According to r2SCAN+rVV10//rev-vdW-DF2, an adlayer of NH2 on Si-terminated hexagonal MoSi2(10-11) (1.07 nm² cell) (remark: not checked against measurements; the surface itself rearranges; may be far too high, as forms that rebuild the surface were set aside) has a mean formation energy per adsorbate at 16.9 per nm², against NH3(g) and H2(g) of -0.20 eV.
At the HSE level, the Li interstitial (Li_i) in o-HfO2 (Pca2_1) shows a nearest-neighbour Li–O distance, charge state +1 of 1.76 Å.
At the rev-vdW-DF2 level, Al(CH3)Br2 adsorbed on Mo(111) (remark: this method missed its lab check on binding energies) shows a Gibbs free energy change on adsorption (harmonic) at 200 °C and 10 Pa of -2.34 eV, a Gibbs free energy change on adsorption (harmonic) at 300 °C and 10 Pa of -2.06 eV and a Gibbs free energy change on adsorption (harmonic) at 400 °C and 10 Pa of -1.78 eV.
At the ωB97M-V//ωB97X-D3(BJ) level, the gas-phase dissociation MeCH=NH⁺ → CH3CNH⁺ + H (parent molecule: ethanimine) (remark: not checked against measurements) shows a dissociation energy at 0 K of 0.82 eV.
According to r2SCAN + Landauer transport, H at the Σ11 (113)[1-10] STGB of Ir (fcc) (interstitial solute, 2.72×10¹⁴ atoms/cm²) (remark: this method missed its lab check on pure metals' clean boundaries; may not be converged) has a ΔRA relative to the clean boundary of 0.005 fΩ m², a RA product of 0.289 fΩ m², a R̄ of 37.1 % and a Landauer conductance divided by cross-sectional area of 1.282 ×10¹⁵ S/m².
At the scalar-relativistic MP2 level, an isolated K⁰–Au⁰ atom pair (lowest state found, head-on (180° c.m. scattering), c.m. energies) (remark: not checked against measurements) shows an apsis of the collision at 1 eV of 1.962 Å, an apsis of the collision at 3 eV of 1.845 Å, an apsis of the collision at 10 eV of 1.625 Å, an apsis of the collision at 30 eV of 1.379 Å, an apsis of the collision at 100 eV of 1.099 Å and an apsis of the collision at 300 eV of 0.859 Å.
According to r²SCAN, Ga2O3 (C2/m) (prototype: β-Ga2O3, cell: b < c < a, beta = 104°, uniaxial strain ⊥ (100), lateral cell vectors fixed) (remark: past the first instability in r2SCAN) has a strain energy at 9% tensile strain of 51.0 meV atom⁻¹, a strain energy at 9.8% tensile strain of 58.1 meV atom⁻¹, a strain energy at 10.5% tensile strain of 65.0 meV atom⁻¹ and a strain energy at 12% tensile strain of 76.8 meV atom⁻¹.
At the PBE0-D3(BJ) level, the gas-phase reaction V(OSiMe3)4 → V(OSiMe3)3 + OSiMe3 shows a d(V-O) to the leaving ligand in the reactant of 1.782 Å, a sum of Wiberg-Mayer bond orders to the leaving ligand of 0.89, a relaxed bond stiffness (inverse compliance) of the bond being cleaved of 359 N/m, a total Bader charge of the departing ligand in the reactant complex of -0.57 e and a D_e (frozen fragment geometries) of 453 kJ mol⁻¹.
According to CCSD(T)//ωB97X-D3(BJ), dissociative ionization of gas-phase SiOClBr by electron impact to give SiClBr⁺ + O + 2e⁻ (remark: not checked against measurements) has a thermochemical threshold at 0 K of 14.90 eV.
At the PBE0-D3(BJ)//ωB97X-D3(BJ) level, the protonolysis reaction NbCl5 + CH3CH(CH3)OH → Nb(CH3CH(CH3)O)Cl4 + HCl in the gas phase (remark: the same calculation in ωB97M-V missed its lab check on activation energies) shows an enthalpy of the singlet transition state relative to the separated reactants at 298 K of -15.1 kJ mol⁻¹.
At the r2SCAN+rVV10 level, a vacuum-separated Hf0.5Zr0.5O2 (001) slab containing 8 cation layers and constructed from the monoclinic structure (space group P21/c) (layer-by-layer Hf/Zr alternation, 2 O per surface exchanged for F (2 F per O) in a 27 Å² cell) (remark: not checked against measurements) shows an effective coordination number in cation layer 7, counted from the surface with the higher vacuum level of 6.8 and an effective coordination number in cation layer 8, counted from the surface with the higher vacuum level of 6.6.
At the HSE level, a pair made of an As substitutional on Si and a vacant O site (As_Si–Va_O) in low quartz (SiO2) (spin-polarized, total moment 0 μB at charge state +1 and 1 μB at charge state 0, not the lowest-energy structure but a metastable one at charge state +1) (remark: such energies were too low in their lab check) shows an E_em^vert (e⁻ capture, initial q = +1) of 1.29 eV, an E_opt (vertical), electron photoionization to the conduction band from charge 0 of 5.13 eV, a vertical emission energy for radiative capture of a hole by the defect in charge state 0 of 2.69 eV and a vertical excitation energy from the VBM to the defect level, initial charge state +1 of 6.53 eV.